[RPBE//rev-vdW-DF2] *SiBrI → *SiBr + *I on t-WSi2(112) (tetragonal phase, Si-terminated) (remark: the saddle is mainly another motion than the bond's breaking): activation energy (Ea) relative to the adsorbed reactant state = 0.07 eV
[r2SCAN+rVV10//rev-vdW-DF2] reaction Ru(acac)3* → Ru(CH3C(O)CHC(CH2)O)(acac)2* + H* on Ru(0001) precovered with 5.0 O per nm², 1.59 nm² cell, acac: acetylacetonate (remark: the same calculation in rev-vdW-DF2 missed its lab check on clean surfaces' barriers): activation energy (Ea) relative to the adsorbed reactant state = 0.14 eV, ΔEa,app (covered − clean), with gas-phase reference states = 0.49 eV
[rev-vdW-DF2] elementary step SiO* → O* + Si* on the Si-terminated NiSi2(111) slab (remark: this method missed its lab check): activation energy (Ea) relative to the adsorbed reactant state = 1.61 eV, transition-state energy referenced to the vapor-phase reactant = -0.96 eV
[RPBE//rev-vdW-DF2] elementary step SiFI3* + * → SiFI2* + I* on Mo3Si(110) with Si termination (remark: the barrier may be too low, as DFT didn't follow the whole path): activation energy (Ea) relative to the adsorbed reactant state = 0.17 eV, transition-state energy referenced to the vapor-phase reactant = -0.62 eV
[r2SCAN+rVV10//rev-vdW-DF2] reaction Sc(CH3CH(CH2)CH3)Br2* → Sc(CH3C(CH2)CH3)Br2* + H* on Al/Sc-terminated Al3Sc(111) (remark: the same calculation in rev-vdW-DF2 missed its lab check; the barrier may be too low, as DFT didn't follow the whole path): activation energy (Ea) relative to the adsorbed reactant state = 0.62 eV
[optB88-vdW//rev-vdW-DF2] reaction Ni(dmap)* → Ni* + dmap* on Al/Ni-terminated NiAl(110), dmap: 1-dimethylamino-2-propoxide (remark: the same calculation in rev-vdW-DF2 missed its lab check): activation energy (Ea) relative to the adsorbed reactant state = 0.81 eV
[r2SCAN+rVV10//rev-vdW-DF2] surface reaction CH3CH2CH2CH_ads → CH3CH2CH2C_ads + H_ads on single-crystal W(110) (remark: the same calculation in rev-vdW-DF2 missed its lab check): activation energy (Ea) relative to the adsorbed reactant state = 0.22 eV
[optB88-vdW//rev-vdW-DF2] AlH3F* → AlH3* + F* on Al/Rh-terminated RhAl(110) (remark: the same calculation in rev-vdW-DF2 missed its lab check): activation energy (Ea) relative to the adsorbed reactant state = 1.22 eV
[rev-vdW-DF2] CH3CHCH* → CH3CCH* + H* on N/Ti-terminated TiN(100) (remark: this method missed its lab check): activation energy (Ea) relative to the adsorbed reactant state = 1.62 eV
[rev-vdW-DF2] surface reaction COOH_ads → COH_ads + O_ads on single-crystal Mo(111) (remark: this method missed its lab check): activation energy (Ea) relative to the adsorbed reactant state = 0.89 eV
[rev-vdW-DF2] elementary step TiHF3* + * → TiF3* + H* on Al3Ti(110) with Al termination (remark: this method missed its lab check): activation energy (Ea) relative to the adsorbed reactant state = 0.87 eV
[rev-vdW-DF2] TiF2* → TiF* + F* on the Si-terminated C54-TiSi2(111) surface (remark: this method missed its lab check): activation energy (Ea) relative to the adsorbed reactant state = 0.35 eV